Simulation summary

La2Zn2PSbO2 (P4mm), under uniaxial strain of +3% in the [100] direction
functional: PET-OMAD-S (machine-learned potential)
wavenumber of the lowest-lying optical phonon at the Brillouin zone centre (negative if imaginary): 43.66 cm^-1

ZnO (P3m1)
functional: PET-OMat-S (machine-learned potential)
wavenumber of the lowest-lying optical phonon at the Brillouin zone centre (negative if imaginary): 51.16 cm^-1